First-principles data

r2SCAN+rVV10 on rescaled PBEsol geometries gives the [1-11]-oriented step edge on the (110) face of Mo (molybdenum) (space group Im-3m) (unreconstructed, one layer high, from the vicinal (5 4 -1) surface with terraces 11.5 Å wide) (remark: this method missed its lab check) a step formation energy per period of 484 meV and a step formation energy per length of 177.6 meV/Å.

ωB97M-V/C-PCM//B3LYP-D4 with no outer waters predicts that the aqueous complexation reaction [Ru(NH₃)₅(H₂O)]3+ + NH₃ = [Ru(NH₃)₆]3+ + H₂O (remark: the same calculation in ωB97M-V/SMD missed its lab check) has a log10 of the binding constant at 25 °C of 7.6.